formula & space group & functional & remark & energy of mixing ΔE$_{mix}$ (reference states: SiN and SiP, both in space group Pnnm) [meV atom⁻¹] \\
\hline
Si8P7N & Cm & r2SCAN & doubtful: the cell and its end members may not have kept one structure & 79.30 \\
Si$_2$PN & P2/m, monoclinic & vdW-DF2 & - & 254.5 \\